Calculations on a neutral Cu vacancy (site 2 of 2) in Cu3NbSe2S2 [Cmm2] (32-atom cell, from the pure elements) with PET-OMat-S (machine-learned potential) yield a ΔE_f of 0.7 eV. With r2SCAN, we obtain for NbSe3TaTe5 [P1] a mean atomic volume of 28 Å³/atom. With PBE, we obtain for the (10-11) surface plane of platinum diarsenide [P-3m1] (10.5 Å film) a DOS within ~0.2 eV of E_F of 0.423 states/eV per atom. With HSE03, we obtain for Zn substituting for B (site 1 of 4) in AlGaB4N6 [Pm] (1 in 8) a computed widest DOS gap near the Fermi level E_F of 2.991 eV, a computed HOMO-LUMO gap of 0.095 eV, a total spin moment per cell of 0.998 μB and a maximum local spin moment of 0.314 μB. Measurements on bulk KF (Fm-3m) find a band gap of 10.5 eV. With HSE06@PBE, we obtain for the (001) surface plane of potassium fluoride [Fm-3m] (16.3 Å film) a computed E_g^dir of 7.114 eV. Calculations on the (110) surface plane of Fe2CoNi intermetallic [P4/mmm] (4.1 Å film) with LDA (remark: doubtful: it includes the strain energy of another functional's geometry) yield a surface energy per unit area of 2.7 J/m². With PBE, we obtain for the (001) surface plane of Sn4Ge3 (tin germanide) [C2/m] (12.3 Å film) a surface energy per unit area of 0.3 J/m². Calculations on Fe substituting for Ge (site 1 of 2) in GeSiO4 [Pmmm] (16.7% Fe) with PBEsol yield a length of lattice vector a of 2.788 Å, a length of lattice vector b of 6.076 Å, a unit cell dimension c of 6.089 Å, an average distance from the dopant site to its 6 nearest neighbors of 1.848 Å and a relative variation of the volume per atom of -0.596 %. Calculations on GaGe8Si3 [P1] (far pair) with PBE (remark: doubtful) yield a defect–defect interaction energy (negative if attractive) of -0.058 eV. With PBEsol, we obtain for the (001) surface plane of Ni2Cu3 intermetallic [C2/m] (5.3 Å film) a surface energy per unit area of 2.6 J/m². With r²SCAN+D3(BJ), we obtain for ordered Hf0.8Zr0.2Se2 [C2/m] a mean atomic volume of 25 Å³/atom. Calculations on Sc2AlInN4 (scandium aluminum indium nitride) [Cm] with r²SCAN+D3(BJ) yield a bulk modulus of 218 GPa.